Calculated properties

underdense amorphous InGaZnO₄ of density 5.24 g/cm³, O atom (bonded to 2 In and 1 Ga at 1.85 to 2.17 Å), defect-free, quenched sample 1 by r²SCAN (remark: such values missed their lab check; a learned potential made the glass) → quadrupole coupling C_Q of ¹⁷O 3.77 MHz, field-gradient asymmetry η 0.55
B-substituted wurtzite Al₀.₇₅Sc₀.₂₅N (8.33% cation-site substitution), (0001) film at +3% biaxial strain, one quasi-random Al32Sc12B4N48 cell by LDA (remark: the same calculation in HSE06 missed its lab check) → calculated band gap (counting any defect levels) 1.82 eV
otherwise H-covered Si(111), band of the wag of PH2 bonded to Si (one mode per cell) at the reacting site after the step PH3(g) → PH2* + H* (at two neighbouring top atoms (bare Si and bare Si)), 1.2 nm² cell by r2SCAN+rVV10 (remark: not checked against measurements; this method's intensities are noisy on Si and Ge, and weak ones by twofold or more; the product may have lower forms) → infrared intensity (per cell, field normal to the surface) 0.1 km/mol
entrance-channel complex of the gas-phase WO₂Cl₂ + H → WO₂Cl + HCl abstraction, doublet by PBE0-D3(BJ)//ωB97X-D3(BJ) (remark: not checked against measurements; strong spin-orbit coupling is left out) → enthalpy at 298 K relative to the separated reactants -1.7 kJ/mol
amorphous hydrogenated carbon (a-C:H) containing 36 at.% hydrogen (C₉₆H₅₄ model), one NH3 molecule, at one cell's bottleneck, in a ring of 17 C atoms, centred 1.54 Å from the nearest atom of the undisturbed glass, closest contact H to H 1.67 Å, at the transition state by r2SCAN+rVV10 (remark: the glass is a bond-switching model; for the intact gas, which may also react with the glass) → Bader charge of the molecule -0.01 e, longest bond length in the molecule 1.020 Å, largest displacement of an atom of the glass 0.73 Å, strain energy of the glass 0.80 eV
scandium-doped zinc blende GaN, 41.7 at.% on the cation sublattice, stress-free, one quasi-random Ga28Sc20N48 cell by r2SCAN+rVV10 → lattice constant a 4.646 Å
O-precovered Mo(110) (θ_O = 0.5 ML, 2×1, threefold hollows) after Cl adsorption to a coverage of 14.3 nm⁻², removal of one surface atom as MoO2Cl2(g), 1.12 nm² cell by r2SCAN+rVV10 (remark: not checked against measurements; a rebuilt layer, which a real surface needn't reach; an upper bound) → removal energy (at the easiest site found, with any ligands taken from the surface) 3.08 eV
cyclo[C(CH₂CH₃)(SiH₂)CHCHCHCH]* on Ru/Si-terminated CsCl-type RuSi(110) by RPBE//rev-vdW-DF2 (remark: the same calculation in rev-vdW-DF2 missed its lab check) → formation energy (against CH4(g), SiH4(g) and H2(g)) 7.78 eV
ZrO₂ (Pca2₁) doped with Te at 3.12% of the cation sublattice, stress-free, one quasi-random Zr31TeO64 cell, uniform polarization reversal with oxygen crossing the cation planes, through Pbcm by r2SCAN+rVV10 (remark: not checked against measurements) → switching barrier 136.8 meV per formula unit, energy of the reversed state relative to the start, with the dopants left in place 0.0 meV per formula unit, spontaneous polarization (half the charge switched along c) 68.0 μC/cm²
phi-AgIn₂, r2SCAN structure by LAK → ballistic conductance per area (across the (001) plane) 0.824 ×10¹⁵ S/m², ballistic conductance per area (across the (100) plane) 0.795 ×10¹⁵ S/m², ballistic conductance per area (across the (110) plane) 0.730 ×10¹⁵ S/m², ballistic conductance per area (across the (101) plane) 0.778 ×10¹⁵ S/m², ballistic conductance per area (across the (111) plane) 0.792 ×10¹⁵ S/m²
initially clean Ni(111) after adsorption of 9.6 H atoms per nm², removal of one surface atom as Ni(g), 0.62 nm² cell by RPBE//r2SCAN+rVV10 (remark: not checked against measurements; an upper bound; its electronic state is in doubt) → removal energy (at the easiest site found, with any ligands taken from the surface) 5.30 eV
the gas-phase ion-pair formation e⁻ + HNSi → NH⁻ + Si⁺ + e⁻, parent molecule: iminosilylene by r2SCAN-D4//ωB97X-D3(BJ) (remark: not checked against measurements) → thermochemical threshold energy at 0 K 14.30 eV
a-Ga₂O₃, Ga atom (bonded to 4 O; 3.69 Å from the defect) at interstitial H (charge -1; as H on metal; nearest metals Ga at 1.6 Å, Ga at 2.1 Å, Ga at 2.8 Å, Ga at 2.8 Å and Ga at 3.5 Å) by HSE06 on r2SCAN geometries (remark: such values missed their lab check; a learned potential made the glass; usually not the lowest form at this charge) → quadrupole coupling C_Q of ⁷¹Ga 15.6 MHz
2×1-reconstructed (001) face of Si₀.₂₅Ge₀.₇₅ otherwise covered with hydrogen, band of the antisymmetric deformation of GeH3 bonded to Si (4 modes per cell) at the reacting site after the step Ge2H6(g) → GeH3* + GeH3* (at the two atoms of one dimer (bare Si and bare Si)), 2.5 nm² cell by r2SCAN+rVV10 (remark: the product may have lower forms) → harmonic wavenumber (intensity-weighted mean) 878 cm-1, harmonic wavenumber with D in place of H 624 cm-1
wurtzite AlN with Mg on 16.7% of the cation sites and Zr on 16.7% of the cation sites, (0001) film at -1% biaxial strain, one quasi-random Al32Mg8Zr8N48 cell by PBEsol (remark: the same calculation in r2SCAN+rVV10 missed its lab check) → optical permittivity perpendicular to c 5.39, optical permittivity along c 5.65
O-terminated TiN(111) with 1 ML O on the sites of the next N layer and H on 1/3 of the O atoms, bis(ethylcyclopentadienyl)ruthenium adsorbed on a full inhibitor layer of trimethoxy(propyl)silane (bound by Si(nPr)(OMe)3 + H* → SiC5H13O2* + CH4O; 1.8 per nm²), less one molecule per cell,, 1.62 nm² cell by transition-state theory on r2SCAN+rVV10 (remark: not checked against measurements; with estimated vibrations) → log10 of the prefactor of molecular desorption in s⁻¹ (250 °C) 18.2